Simulation summary

formula & space group & system & method & lowest q = 0 optical phonon frequency ν$_{opt}$ (minus sign if imaginary) [cm⁻¹] \\
\hline
GaInSb2 & C2/m & - & GGA-PBE & 19.18 \\
rutile (titania) & - & ε$_{biax}$ = +1.5% in the (001) plane, all other strains zero & Buckingham (force field) & 169.2 \\